reaction Mo(CH2CHCH2)Cp(CO)2* + O* → Mo(CH2CHCH2)Cp(CO)* + CO2* on Mo(110) precovered with 4.6 O per nm², A = 1.75 nm² by optB88-vdW//rev-vdW-DF2 (remark: the same calculation in rev-vdW-DF2 missed its lab check on clean surfaces' barriers; the barrier may be too high, as the path starts above the reactants' lowest state) → activation barrier from reactants adsorbed at infinite separation 2.64 eV
step CH3CH2OH* + O* → CH3CH2O* + OH* on Ru(0001) with a preadsorbed O coverage of 9.8 nm⁻², A = 1.02 nm² by RPBE//rev-vdW-DF2 (remark: a lower minimum lies just before the saddle) → activation barrier from reactants adsorbed at infinite separation 0.48 eV
SiH4_ads + F_ads → SiH3_ads + HF_ads on the Si-terminated tetragonal WSi2(112) surface pre-covered by 16.9 fluorine atoms per square nanometre, A = 1.24 nm² by RPBE//rev-vdW-DF2 (remark: the surface itself rearranges; the layer rearranges into a lower form than its reference; the layer has a lower arrangement that the search missed; the layer rearranges into a higher form than its reference, and a lower one may exist; may include a further rebuilding of the surface) → activation barrier from reactants adsorbed at infinite separation 3.10 eV
the reaction BH3* + F* → BH2* + HF* on Pt(111) by rev-vdW-DF2 (remark: this method missed its lab check; only an estimate, as no saddle converged; the top lies below the separated reactants or products) → activation barrier from reactants adsorbed at infinite separation -0.13 eV
Langmuir–Hinshelwood step cyclo[C(CHC)CH(O)CHCHCH](a) + O(a) → cyclo[C(CHC)CH(O)CHCCH](a) + OH(a) over Rh(100) by r2SCAN+rVV10//rev-vdW-DF2 (remark: the same calculation in rev-vdW-DF2 missed its lab check) → activation barrier from reactants adsorbed at infinite separation 1.49 eV
reaction MoI4* + SiI3* → MoI3* + SiI4* on the Si-terminated Mo5Si3(110) surface by rev-vdW-DF2 (remark: this method missed its lab check; close to its periodic image, so may depend on the cell's size; the saddle is only one stage's, and another may be higher; a much lower path may exist; DFT didn't follow the whole path) → activation barrier from reactants adsorbed at infinite separation 2.24 eV
reaction Si2H6* + F* → SiH3SiH2* + HF* on Si-terminated MnP-type RhSi(011) (axes b < a < c) precovered with 10.1 F per nm², A = 1.58 nm² by rev-vdW-DF2 (remark: this method missed its lab check on clean surfaces' barriers; the surface itself rearranges; an adsorbed state may be short-lived; the layer has a lower arrangement that the search missed; the barrier may be too high, as the path starts above the reactants' lowest state; the layer rearranges into a lower form than its reference; may include a further rebuilding of the surface; a lower path, on which other bonds change too, may exist) → activation barrier from reactants adsorbed at infinite separation 2.95 eV
AlH(CH3)2* + CuI* → AlH(CH3)2I* + Cu* reaction on η2-phase CuAl(001) (Al/Cu-terminated, b < c < a) by optB88-vdW//rev-vdW-DF2 (remark: the same calculation in rev-vdW-DF2 missed its lab check) → activation barrier from reactants adsorbed at infinite separation 0.97 eV
reaction Ir(acac)3* + O* → Ir(CH3C(O)CC(CH3)O)(acac)2* + OH* on Ir(211) precovered with 5.5 O per nm², 1.82 nm² cell, acac: acetylacetonate by RPBE//rev-vdW-DF2 (remark: the layer rearranges into a higher form than its reference, and a lower one may exist; the search may have missed a lower arrangement of the layer) → activation barrier from reactants adsorbed at infinite separation 1.10 eV
reaction Ru(Me-amd)2(CO)2* + H* → Ru(Me-amd)(CO)2* + HMe-amd* on Al/Ru-terminated RuAl(110), HMe-amd: N,N'-dimethylacetamidine, Me-amd: N,N'-dimethylacetamidinate by r2SCAN+rVV10//rev-vdW-DF2 (remark: the same calculation in rev-vdW-DF2 missed its lab check; only an estimate, as no saddle converged; the slab's lower magnetic state isn't used) → activation barrier from reactants adsorbed at infinite separation 1.28 eV
reaction MoI4* + Si* -> MoI3* + SiI* on silicon-terminated Mo3Si(110) precovered with 17.7 Si/nm², A = 1.35 nm² by r2SCAN+rVV10//rev-vdW-DF2 (remark: the same calculation in rev-vdW-DF2 missed its lab check on clean surfaces' barriers; the surface itself rearranges; the search may have missed a lower arrangement of the layer; the path may rise further; only an estimate, as no saddle converged) → activation barrier from reactants adsorbed at infinite separation 0.70 eV, E_a,rev (from separately adsorbed products) 2.30 eV
reaction H2* + F* → HF* + H* on Ru/Si-terminated CsCl-type RuSi(110) precovered with 15.4 F per nm², A = 0.97 nm² by RPBE//rev-vdW-DF2 (remark: the surface itself rearranges; the layer rearranges into a lower form than its reference; an adsorbed state may be short-lived; the layer has a lower arrangement that the search missed; the search may have missed a lower arrangement of the layer; may include a further rebuilding of the surface; the layer is metastable) → activation barrier from reactants adsorbed at infinite separation 0.09 eV, E_a,rev (from separately adsorbed products) 1.44 eV
the reaction MoF2* + H* → MoF* + HF* on Mo/Si-terminated tetragonal MoSi2(110) by r2SCAN+rVV10//rev-vdW-DF2 (remark: the same calculation in rev-vdW-DF2 missed its lab check; the saddle is only one stage's, and another may be higher; DFT didn't follow the whole path) → activation barrier from reactants adsorbed at infinite separation 1.61 eV
reaction Ta(N(CH3)2)5(NH2)* + H* → Ta(N(CH3)2)4(NH2)* + HN(CH3)2* on N-terminated ε-TaN(10-11) by r2SCAN+rVV10//rev-vdW-DF2 (remark: the same calculation in rev-vdW-DF2 missed its lab check; only an estimate, as no saddle converged) → activation barrier from reactants adsorbed at infinite separation 0.57 eV
reaction AlH(CH3)2* + NiCl2* → AlH(CH3)2Cl* + NiCl* on the Al-terminated Ni2Al3(10-11) surface by optB88-vdW//rev-vdW-DF2 (remark: the same calculation in rev-vdW-DF2 missed its lab check) → activation barrier from reactants adsorbed at infinite separation 0.35 eV
NH* + O* → OH* + N* step on the Si/Ti-terminated (0001) facet of Ti5Si3 by r2SCAN+rVV10//rev-vdW-DF2 (remark: the same calculation in rev-vdW-DF2 missed its lab check; run without spin, with rev-vdW-DF2's change with spin added; the program warned about an electronic state; an adsorbed atom has sunk below the surface; a much lower path may exist) → activation barrier from reactants adsorbed at infinite separation 3.53 eV